DFT results

A nitrogen atom occupying an oxygen lattice site (N_O) in theta-Al₂O₃ (3-fold Al-coordinated O site, mean distance 1.79 Å, total magnetic moment 0 μB for q = +1 and 1 μB for q = 0) was studied in HISS (remark: a lower electronic state was found; from an extrapolated curve; such barriers missed their lab check, and real ones can be far lower), where its Eb,n (classical, CC diagram, q = +1 before capture) equals 0.06 eV.
Within HISS, a silicon vacancy defect (Vac_Si) in ZrSiO₄ in I4₁/amd, #141 (total magnetic moment 1 μB for q = -3 and 0 μB for q = -4) (remark: one charge is never the lowest (negative U); from an extrapolated curve; such barriers missed their lab check, and real ones can be far lower) is found to have an Eb,p (classical, CC diagram, q = -4 before capture) of 0.51 eV.
A vacancy of Ge in alpha-quartz GeO2 in P3121 (net spin 0 μB at charge -2 and 1 μB at charge -3, in a metastable form at charge -2) was studied in HSE (remark: a lower electronic state was found; one charge is never the lowest (negative U); an unsure charge correction; one vibration describes it poorly; such barriers missed their lab check, and real ones can be far lower), where its Eb,n (classical, CC diagram, q = -2 before capture) equals 1.16 eV and its Eb,p (classical, CC diagram, q = -3 before capture) equals 0.12 eV.
Within HSE, the fluorine–oxygen complex (Fᵢ–Oᵢ) in Si (total magnetic moment 0 μB for q = +1 and 1 μB for q = 0) (remark: one charge is never the lowest (negative U); from an extrapolated curve; such barriers missed their lab check, and real ones can be far lower) is found to have an Eb,n (classical, CC diagram, q = +1 before capture) of 0.06 eV.